Simulation summary

Zr3PtC in Imma
functional: r²SCAN
formation energy per atom: -0.93 eV/atom

SrMg₈Al₄ in I4/mmm
functional: r²SCAN
average Sr Bader charge: 1.23 e
average Al Bader charge: -2.48 e